Simulation summary

(001)-oriented monoclinic AgAs₂ surface [P2₁/c, #14], 3.9 Å slab
functional: PET-OMat-S (machine-learned potential)
surface energy: 0.45 J/m^2

(110)-oriented cubic Rb₂NaRhF₆ surface [Fm-3m, #225], 12.0 Å slab
functional: r²SCAN
surface energy: 0.52 J/m^2

(11-20)-oriented trigonal MgCd₂Se₃ surface [P-3m1, #164], 7.9 Å slab
functional: N12-SX
remark: doubtful: it includes the strain energy of another functional's geometry
surface energy: 0.46 J/m^2

(010)-oriented monoclinic CuInGa₃ surface [P2₁/m, #11], 7.8 Å slab
functional: HSE
remark: doubtful: it includes the strain energy of another functional's geometry
surface energy: 0.67 J/m^2

FrVTe2 [C2/c], (001) surface, 5.6 Å film
functional: GGA-PBEsol
surface energy: 0.42 J/m^2

SrMgPdSi2 [I-4m2], (100) surface, 6.3 Å film
functional: r2SCAN+rVV10
surface energy: 1.30 J/m^2

(11-20)-oriented rhombohedral InAl₃As₂Sb₂ surface [R3m, #160], 10.6 Å slab
functional: DFT-LDA
remark: doubtful: it includes the strain energy of another functional's geometry
surface energy: 0.69 J/m^2

(100)-oriented tetragonal Ru₄Ir₅ surface [I4/mmm, #139], 8.1 Å slab
functional: HSE
remark: doubtful: it includes the strain energy of another functional's geometry
surface energy: 3.38 J/m^2

Al8Si [I4/mmm], (101) surface, 14.4 Å film
functional: PET-OMat-S (machine-learned potential)
surface energy: 0.91 J/m^2

(110)-oriented cubic cesium silver iron chloride surface, 7.1 Å slab
functional: r2SCAN+rVV10
remark: not the ground state; doubtful: it includes the strain energy of another functional's geometry
surface energy: 0.32 J/m^2

(100)-oriented tetragonal Mg₂ScZn surface [I4/mmm, #139], 9.0 Å slab
functional: HSE
remark: doubtful: it includes the strain energy of another functional's geometry
surface energy: 1.10 J/m^2

(11-20)-oriented trigonal RbPtO₆I surface [P312, #149], 5.2 Å slab
functional: GGA-PBEsol
surface energy: 0.75 J/m^2